Computed values

crystal  symmetry  system  method  remark  WF [eV]
monoclinic Cu₂GaY₂(100)  C2/c, monoclinic  9.1 Å film  r2SCAN+rVV10  -  2.86
NbS₃SeW  -  bismuth-for-selenium substitution in a sheet, 1 in 6  HSE06  doubtful  6.01
tetragonal AlCaPt₂Sc(100)  I-4m2, tetragonal  12.5 Å film  vdW-DF-cx  -  3.54
monoclinic NiPdY₄(001)  C2/c, monoclinic  10.2 Å film  HSE06  -  2.99